{"compound": "GaInLa2 (110)", "space_group": "P4/mmm, #123", "system": "t_film = 8.0 Å", "method": "HSE06", "calculated band gap Eg [eV]": 0.0}
{"compound": "FeH6MgRb2 (11-20)", "space_group": "P-3m1, #164", "system": "t_film = 11.9 Å", "method": "PBEsol", "calculated band gap Eg [eV]": 0.7}
{"compound": "AlIn4P3Sb2 (100)", "space_group": "I-4m2, #119", "system": "t_film = 8.6 Å", "method": "HSE06", "calculated band gap Eg [eV]": 1.4}
{"compound": "La2Sb", "space_group": "I4/mmm, #139", "method": "r2SCAN", "calculated band gap Eg [eV]": 0.0, "experiment": "band gap = 0 eV (a metal, no gap)"}
{"compound": "BFe2 (100)", "space_group": "I4/mcm, #140", "system": "t_film = 7.5 Å", "method": "HSE06", "calculated band gap Eg [eV]": 0.0, "experiment": "bulk BFe2 (I4/mcm): band gap = 0 eV (a metal, no gap)"}
{"compound": "AsCu2NiS4 (100)", "space_group": "I-42m, #121", "system": "t_film = 7.8 Å", "method": "HISS", "calculated band gap Eg [eV]": 0.0}
{"compound": "BaAuBiSe3", "space_group": "P21/m", "system": "(010) surface, 4.2 Å film", "method": "HSE06", "remark": "doubtful: the cells may differ in a second way, such as a distortion that only some of them made, so their differences needn't come from the stated change", "calculated band gap Eg [eV]": 2.1}
{"compound": "CoPdNi", "space_group": "C2/m", "system": "(100) surface, 21.3 Å film", "method": "r2SCAN", "calculated band gap Eg [eV]": 0.0}
{"compound": "Hf4SSeTe6", "space_group": "P3m1, #156", "method": "rev-vdW-DF2", "calculated band gap Eg [eV]": 0.0}
{"compound": "GeTe2", "space_group": "P-3m1, #164", "method": "LDA", "calculated band gap Eg [eV]": 0.0, "experiment": "GeTe2 (phase not stated): optical gap = 0.7 eV (film, crystallised by annealing at 200 C, 100 nm thick, Tauc plot)"}
{"compound": "Cu2Sr2Zn (100)", "space_group": "Immm, #71", "system": "t_film = 6.3 Å", "method": "HSE06", "calculated band gap Eg [eV]": 0.0}
{"compound": "IrLaOSb", "space_group": "P4/nmm, #129", "method": "TM", "calculated band gap Eg [eV]": 0.0}
{"compound": "Cd3SSeTe (100)", "space_group": "Imm2, #44", "system": "t_film = 4.4 Å", "method": "GLLB-SC", "calculated band gap Eg [eV]": 2.9}
{"compound": "Ca2MgPt2 (100)", "space_group": "Immm, #71", "system": "t_film = 8.6 Å", "method": "HSE06", "calculated band gap Eg [eV]": 0.0}
{"compound": "Al4AsGa6P8Sb", "space_group": "Pm, #6", "method": "B3LYP", "calculated band gap Eg [eV]": 1.7}
{"compound": "BCoNSc (100)", "space_group": "P4/nmm, #129", "system": "t_film = 4.9 Å", "method": "HSE06", "calculated band gap Eg [eV]": 0.0}